First-principles data

TiMoPd (P4/nmm) / SCAN / density of states within about 0.2 eV of the Fermi level: 0.639 states/eV per atom
MgCu2Al (C2/m) / HSE06 / density of states within about 0.4 eV of the Fermi level: 0.187 states/eV per atom / highest zone-centre vibration of the computed cell: 318.7 cm⁻¹
HfTa2 (P6/mmm) / r2SCAN+SOC / calculated band gap: 0.00 eV
Ag2CuSbTe4 (I-42m) / r2SCAN / volume: 31.3 Å³/atom